crystal; space group; functional; remark; ΔE relative to the I-42m configuration [meV/atom]
Cu2HgSiTe4; C2; r2SCAN+D3(BJ); doubtful: it includes the strain energy of another functional's geometry; 19.27
ordered Hf0.75Zr0.25O2; Amm2; GGA-PBE; -; -0.090
ordered Mg0.25Zn0.75O; Pc; rigid-ion Morse (force field); -; 0.323
LaBiAl2O6; P4/nbm; LAK; doubtful: it includes the strain energy of another functional's geometry; 3.102